Al$_5$As$_2$P$_3$ (R3m), biaxial ε$_∥$ = -2.4%, (0001) plane | GFN1-xTB (tight binding) | energy relative to the unstrained cell 12.09 meV/atom | mean in-plane stress, positive in tension -3.913 GPa
C$_3$Si$_2$Ti (P3m1), uniaxial [0001] strain of -3%, laterally clamped | DFT (PBEsol) | energy relative to the unstrained cell 13.97 meV/atom | uniaxial stress, positive in tension -13.35 GPa
Co$_3$N (tricobalt nitride) (P6$_3$22), uniaxial strain ∥ [0001]: +0.75% | MACE-MPA-0 (machine-learned potential) | energy relative to the unstrained cell 0.372 meV/atom | uniaxial stress, positive in tension 1.689 GPa
coesite (silicon(IV) oxide), ε$_{biax}$ = +1% in the (010) plane, all other strains zero | PET-OMat-S+D3(BJ) (machine-learned potential) | energy relative to the unstrained cell 1.962 meV/atom | mean in-plane stress, positive in tension 2.644 GPa
BaTiF$_6$ (barium fluorotitanate) (R-3m), uniaxial strain ∥ [11-20]: +2.4% | PET-OMat-S (machine-learned potential) | energy relative to the unstrained cell 1.461 meV/atom | uniaxial stress, positive in tension 1.260 GPa
Ag$_5$Sn (P-62m), biaxial ε$_∥$ = +2%, (0001) plane | hybrid DFT (HSE06) (remark: doubtful) | energy relative to the unstrained cell 6.832 meV/atom
CSi$_2$Sn (Fmm2), biaxial ε$_∥$ = -1.5%, (010) plane | PET-OMAD-S (machine-learned potential) | energy relative to the unstrained cell 5.342 meV/atom | mean in-plane stress, positive in tension -3.232 GPa
Cl$_4$SSc$_4$Se$_3$ (Fmm2), biaxial ε$_∥$ = +1%, (001) plane | DFT (LDA) | energy relative to the unstrained cell 2.021 meV/atom | mean in-plane stress, positive in tension 1.408 GPa
Cd$_3$Hg$_2$S$_5$ (R3m), uniaxial strain ∥ [0001]: -1% | Stillinger-Weber (force field) | energy relative to the unstrained cell 0.765 meV/atom | uniaxial stress, positive in tension -0.979 GPa
Cu$_2$Ga$_2$STe$_3$ (C2), biaxial ε$_∥$ = +1%, (001) plane | PET-MAD-S 1.6 (machine-learned potential) | energy relative to the unstrained cell 1.387 meV/atom | mean in-plane stress, positive in tension 0.885 GPa
Al$_6$As$_5$Sb (P3m1), biaxial ε$_∥$ = +3%, (0001) plane | DFT (r2SCAN) | energy relative to the unstrained cell 20.35 meV/atom | mean in-plane stress, positive in tension 4.343 GPa
B$_4$P$_3$Sb (P3m1), uniaxial strain ∥ [1-100]: +1% | DFT (PBEsol) | energy relative to the unstrained cell 1.106 meV/atom | uniaxial stress, positive in tension 2.815 GPa